{"formula": "AgHg2InS4", "sg": "I-42m", "case": "neutral O interstitial, 32-atom cell, from the pure elements", "xc": "HSE06", "remark": "doubtful: it includes the strain energy of another functional's geometry", "defect formation enthalpy ΔH_f [eV]": 0.0}
{"formula": "HfTiMoNi", "sg": "F-43m, cubic", "case": "neutral Ni on the Ti site, 32-atom host supercell, chemical potentials taken from the elemental phases", "xc": "PBEsol", "defect formation enthalpy ΔH_f [eV]": 1.5}
{"formula": "YSc4AlN6", "sg": "P3m1, trigonal", "case": "neutral Y on the Al site, 48-atom host supercell, chemical potentials taken from the elemental phases", "xc": "LDA", "remark": "doubtful: it includes the strain energy of another functional's geometry", "defect formation enthalpy ΔH_f [eV]": -0.8}
{"formula": "NiGa2Al", "sg": "P2_1/m, monoclinic", "case": "neutral Al on the Ni site, 24-atom host supercell, chemical potentials taken from the elemental phases", "xc": "HSE06", "remark": "doubtful: it includes the strain energy of another functional's geometry", "defect formation enthalpy ΔH_f [eV]": 2.7}